HSE06 predicts that MgCdO2 (space group R-3m) (+2% biaxial strain in the (0001) plane) has a calculated lowest direct bandgap of 3.310 eV, a strain energy of 7.569 meV atom⁻¹ and a half-trace of the in-plane stress tensor (compression negative) of 5.495 GPa. evGW@r²SCAN predicts that InAl$_3$PAs$_3$ (space group Pmm2, no. 25) has a calculated lowest direct bandgap of 2.204 eV. DD-r²SCANH+SOC predicts that BeZn$_4$SeTe$_4$ (space group Imm2, no. 44) (+1.5% (001) biaxial strain) has a calculated lowest direct bandgap of 2.438 eV. DSH predicts that LiScPtSi (space group F-43m, no. 216) ((001) biaxial strain, ε$_∥$ = +2%, ε$_⊥$ = 0) has a calculated lowest direct bandgap of 1.718 eV.